Simulation summary

1. tetragonal (P42/nmc) HfO2 with Y on 6.25% of the cation sites, Ti on 3.12% of the cation sites and compensating vacancies on 1.56% of the O sites, stress-free, one quasi-random Hf29Y2TiO63 cell: HSE06 (remark: not checked against measurements; the tetragonal cell is distorted, and is tetragonal only on average) shortest edge length of the pseudo-cubic unit cell 5.082 angstrom, b_pc (a_pc ≤ b_pc ≤ c_pc) 5.086 angstrom, largest pseudocubic lattice parameter 5.170 angstrom
2. gadolinium and niobium co-doped HfO2, antipolar orthorhombic phase (Pbca), at 3.12% and 3.12% of cation sites, respectively, zero external stress, random alloy modelled by one Hf30GdNbO64 SQS: PBEsol (remark: not checked against measurements) shortest edge length of the pseudo-cubic unit cell 4.999 angstrom, b_pc (a_pc ≤ b_pc ≤ c_pc) 5.054 angstrom, largest pseudocubic lattice parameter 5.224 angstrom
3. Gd-doped tetragonal (P42/nmc) ZrO2 with Gd on 6.25% of cation sites and compensating vacancies on 1.56% of O sites, Zr30Gd2O63 SQS supercell, one configuration, matched to the polar phase's (001) plane at +3% biaxial strain, own lowest-energy orientation: LDA (remark: not checked against measurements; the tetragonal cell is distorted, and is tetragonal only on average) shortest edge length of the pseudo-cubic unit cell 5.027 angstrom, b_pc (a_pc ≤ b_pc ≤ c_pc) 5.194 angstrom, largest pseudocubic lattice parameter 5.372 angstrom
4. monoclinic (P21/c) Hf0.5Zr0.5O2 with Sr on 3.12% of the cation sites and compensating vacancies on 1.56% of the O sites, clamped to the polar phase's (001) plane at +2% biaxial strain, in its own lowest orientation, one quasi-random Zr16Hf15SrO63 cell: LDA (remark: not checked against measurements) shortest edge length of the pseudo-cubic unit cell 5.103 angstrom, b_pc (a_pc ≤ b_pc ≤ c_pc) 5.106 angstrom, largest pseudocubic lattice parameter 5.311 angstrom
5. Pb-doped monoclinic HfO2 (P21/c) with Pb on 6.25% of cation sites and charge-compensating vacancies on 3.12% of O sites, zero external stress, random alloy modelled by one Hf30Pb2O62 SQS: HSE06 (remark: not checked against measurements) shortest edge length of the pseudo-cubic unit cell 5.131 angstrom, b_pc (a_pc ≤ b_pc ≤ c_pc) 5.175 angstrom, largest pseudocubic lattice parameter 5.332 angstrom
6. antipolar Pbca HfO2 co-doped with 6.25% Al and 6.25% Y on the cation sublattice and charge-compensated by 3.12% vacancies on the O sublattice, zero external stress, random alloy modelled by one Hf28Al2Y2O62 SQS: r2SCAN+rVV10 (remark: not checked against measurements) shortest edge length of the pseudo-cubic unit cell 5.012 angstrom, b_pc (a_pc ≤ b_pc ≤ c_pc) 5.049 angstrom, largest pseudocubic lattice parameter 5.200 angstrom
7. monoclinic ZrO2 (P21/c), 6.25% Si on cation sites, with adjacent dopant planes stacked along the polar phase's c axis, no applied stress or strain, modeled with a Zr30Si2O64 cell: PBEsol (remark: not checked against measurements; the monoclinic phase is strongly distorted) shortest edge length of the pseudo-cubic unit cell 5.109 angstrom, b_pc (a_pc ≤ b_pc ≤ c_pc) 5.165 angstrom, largest pseudocubic lattice parameter 5.347 angstrom
8. Nd-doped tetragonal (P42/nmc) HfO2 with Nd on 6.25% of cation sites and compensating vacancies on 1.56% of O sites, Hf30Nd2O63 SQS supercell, one configuration, matched to the polar phase's (111) plane at +2% biaxial strain, own lowest-energy orientation: r2SCAN+rVV10 (remark: not checked against measurements; the tetragonal cell is distorted, and is tetragonal only on average) shortest edge length of the pseudo-cubic unit cell 5.113 angstrom, b_pc (a_pc ≤ b_pc ≤ c_pc) 5.154 angstrom, largest pseudocubic lattice parameter 5.184 angstrom
9. tetragonal (P42/nmc) Hf0.5Zr0.5O2 with Mg on 3.12% of the cation sites and compensating vacancies on 1.56% of the O sites, clamped to the polar phase's (111) plane at -1% biaxial strain, in its own lowest orientation, one quasi-random Zr16Hf15MgO63 cell: LDA (remark: not checked against measurements; the tetragonal cell is distorted, and is tetragonal only on average) shortest edge length of the pseudo-cubic unit cell 5.028 angstrom, b_pc (a_pc ≤ b_pc ≤ c_pc) 5.034 angstrom, largest pseudocubic lattice parameter 5.099 angstrom
10. P21/c HfO2 with 12.5% Si on the cation sublattice in a layered arrangement that sequentially fills neighboring cation planes normal to the polar-phase a axis, no applied stress or strain, modeled with a Hf28Si4O64 cell: HSE06 (remark: not checked against measurements) shortest edge length of the pseudo-cubic unit cell 5.074 angstrom, b_pc (a_pc ≤ b_pc ≤ c_pc) 5.131 angstrom, largest pseudocubic lattice parameter 5.295 angstrom
11. monoclinic (P21/c) HfO2 with Y on 6.25% of the cation sites and compensating vacancies on 1.56% of the O sites, clamped to the polar phase's (001) plane at -1% biaxial strain, in its own lowest orientation, one quasi-random Hf30Y2O63 cell: r2SCAN+rVV10 (remark: not checked against measurements) shortest edge length of the pseudo-cubic unit cell 4.984 angstrom, b_pc (a_pc ≤ b_pc ≤ c_pc) 5.192 angstrom, largest pseudocubic lattice parameter 5.305 angstrom
12. Er-doped tetragonal (P42/nmc) ZrO2 with Er on 6.25% of cation sites and compensating vacancies on 1.56% of O sites, Zr30Er2O63 SQS supercell, one configuration, matched to the polar phase's (111) plane at +2% biaxial strain, own lowest-energy orientation: LDA (remark: not checked against measurements; the tetragonal cell is distorted, and is tetragonal only on average) shortest edge length of the pseudo-cubic unit cell 5.076 angstrom, b_pc (a_pc ≤ b_pc ≤ c_pc) 5.092 angstrom, largest pseudocubic lattice parameter 5.169 angstrom
13. Lu-doped tetragonal (P42/nmc) HfO2 with Lu on 18.8% of cation sites and compensating vacancies on 4.69% of O sites, zero external stress, random alloy modelled by one Hf26Lu6O61 SQS: r²SCAN (remark: not checked against measurements; the tetragonal cell is distorted, and is tetragonal only on average; nearer to cubic than to tetragonal) shortest edge length of the pseudo-cubic unit cell 5.110 angstrom, b_pc (a_pc ≤ b_pc ≤ c_pc) 5.114 angstrom, largest pseudocubic lattice parameter 5.115 angstrom
14. antipolar orthorhombic (Pbca) HfO2 with In on 3.12% of the cation sites and Ta on 3.12% of the cation sites, stress-free, one quasi-random Hf30InTaO64 cell: r2SCAN+rVV10 (remark: not checked against measurements) shortest edge length of the pseudo-cubic unit cell 4.990 angstrom, b_pc (a_pc ≤ b_pc ≤ c_pc) 5.048 angstrom, largest pseudocubic lattice parameter 5.218 angstrom
15. tetragonal P42/nmc Hf0.5Zr0.5O2 with Si substituting 6.25% of the cations, Hf15Zr15Si2O64 SQS supercell, one configuration, matched to the polar phase's (111) plane at +3% biaxial strain, own lowest-energy orientation: LDA (remark: not checked against measurements; the tetragonal cell is distorted, and is tetragonal only on average) shortest edge length of the pseudo-cubic unit cell 5.022 angstrom, b_pc (a_pc ≤ b_pc ≤ c_pc) 5.117 angstrom, largest pseudocubic lattice parameter 5.164 angstrom
16. (Sc, P) co-doped monoclinic Hf0.5Zr0.5O2 (P21/c) with 3.12% Sc and 3.12% P on the cation sites, zero external stress, random alloy modelled by one Hf15Zr15ScPO64 SQS: r²SCAN (remark: not checked against measurements) shortest edge length of the pseudo-cubic unit cell 5.150 angstrom, b_pc (a_pc ≤ b_pc ≤ c_pc) 5.166 angstrom, largest pseudocubic lattice parameter 5.337 angstrom
17. Al-doped tetragonal (P42/nmc) HfO2 with Al on 12.5% of cation sites and compensating vacancies on 3.12% of O sites, Hf28Al4O62 SQS supercell, one configuration, matched to the polar phase's (111) plane at 0% biaxial strain, own lowest-energy orientation: r²SCAN (remark: not checked against measurements; the tetragonal cell is distorted, and is tetragonal only on average) shortest edge length of the pseudo-cubic unit cell 5.034 angstrom, b_pc (a_pc ≤ b_pc ≤ c_pc) 5.091 angstrom, largest pseudocubic lattice parameter 5.195 angstrom
18. Sn-doped m-ZrO2 (space group P21/c), 6.25 cat.% Sn, with uncompensated O vacancies at 3.12% of O sites, zero external stress, random alloy modelled by one Zr30Sn2O62 SQS: PBEsol (remark: not checked against measurements) shortest edge length of the pseudo-cubic unit cell 5.099 angstrom, b_pc (a_pc ≤ b_pc ≤ c_pc) 5.226 angstrom, largest pseudocubic lattice parameter 5.291 angstrom
19. antipolar Pbca Hf0.5Zr0.5O2 co-doped with 6.25% Y and 6.25% Gd on the cation sublattice and charge-compensated by 3.12% vacancies on the O sublattice, zero external stress, random alloy modelled by one Hf14Zr14Y2Gd2O62 SQS: LDA (remark: not checked against measurements) shortest edge length of the pseudo-cubic unit cell 5.035 angstrom, b_pc (a_pc ≤ b_pc ≤ c_pc) 5.082 angstrom, largest pseudocubic lattice parameter 5.184 angstrom
20. Ba-doped monoclinic HfO2 (P21/c) with Ba on 6.25% of cation sites and charge-compensating vacancies on 3.12% of O sites, zero external stress, random alloy modelled by one Hf30Ba2O62 SQS: r²SCAN (remark: not checked against measurements) shortest edge length of the pseudo-cubic unit cell 5.147 angstrom, b_pc (a_pc ≤ b_pc ≤ c_pc) 5.157 angstrom, largest pseudocubic lattice parameter 5.385 angstrom
21. lanthanum and tantalum co-doped tetragonal-phase HfO2 (P42/nmc), at 6.25% and 6.25% of cation sites, respectively, Hf28La2Ta2O64 SQS supercell, one configuration, matched to the polar phase's (001) plane at -2% biaxial strain, own lowest-energy orientation: r²SCAN (remark: not checked against measurements; the tetragonal cell is distorted, and is tetragonal only on average) shortest edge length of the pseudo-cubic unit cell 4.968 angstrom, b_pc (a_pc ≤ b_pc ≤ c_pc) 5.168 angstrom, largest pseudocubic lattice parameter 5.355 angstrom
22. Gd-doped tetragonal (P42/nmc) HfO2 with Gd on 6.25% of cation sites and compensating vacancies on 1.56% of O sites, Hf30Gd2O63 SQS supercell, one configuration, matched to the polar phase's (111) plane at -2% biaxial strain, own lowest-energy orientation: PBEsol (remark: not checked against measurements; the tetragonal cell is distorted, and is tetragonal only on average) shortest edge length of the pseudo-cubic unit cell 5.078 angstrom, b_pc (a_pc ≤ b_pc ≤ c_pc) 5.109 angstrom, largest pseudocubic lattice parameter 5.217 angstrom
23. Fe-doped monoclinic Hf0.5Zr0.5O2 (P21/c) with Fe on 6.25% of cation sites and charge-compensating vacancies on 1.56% of O sites, zero external stress, random alloy modelled by one Hf15Zr15Fe2O63 SQS: HSE06 (remark: not checked against measurements) shortest edge length of the pseudo-cubic unit cell 5.136 angstrom, b_pc (a_pc ≤ b_pc ≤ c_pc) 5.165 angstrom, largest pseudocubic lattice parameter 5.307 angstrom
24. Ge-doped antipolar o-ZrO2 (Pbca) with Ge on 3.12% of cation sites and 1.56% of O sites vacant without charge compensation, zero external stress, random alloy modelled by one Zr31GeO63 SQS: PBEsol (remark: not checked against measurements) shortest edge length of the pseudo-cubic unit cell 5.018 angstrom, b_pc (a_pc ≤ b_pc ≤ c_pc) 5.086 angstrom, largest pseudocubic lattice parameter 5.255 angstrom